DFT results

At the r²SCAN with half a core hole level, an O atom (neighbours Zn at 1.99 Å (which has 4 O), In at 2.04 Å (4 O), In at 2.10 Å (5 O); 2.31 Å from the defect) at an O vacancy (charge +2; the missing O was bonded to 2 In, 1 Ga and 1 Zn; nearest metals In at 2.3 Å, Zn at 2.4 Å, In at 2.4 Å, Ga at 2.7 Å and Zn at 3.2 Å) in a-InGaZnO4 cooled at a rate of 3 × 10¹² K/s (remark: such values missed their lab check; a learned potential made the glass) shows an E_onset(with defect) − E_onset(without defect) for the same atom's O K-edge absorption of -0.89 eV and a defect-induced shift of the same atom's O K-edge absorption centroid of -0.27 eV.

According to LAK with a full core hole on r²SCAN geometries, an O atom (of a hydroxyl; neighbours Zn at 2.04 Å (which has 4 O), Zn at 2.05 Å (4 O), Zn at 2.12 Å (4 O); H at 0.979 Å; 0.98 Å from the defect) at interstitial H (charge +1; as a hydroxyl; nearest metals Zn at 2.3 Å, Zn at 2.4 Å, Ga at 2.5 Å, Zn at 2.5 Å and Zn at 2.5 Å) in amorphous GaZnO_x (Ga/Zn = 1/2) (remark: such values missed their lab check; a learned potential made the glass) has an E_onset(with defect) − E_onset(without defect) for the same atom's O K-edge absorption of 2.36 eV and a defect-induced shift of the same atom's O K-edge absorption centroid of 0.78 eV.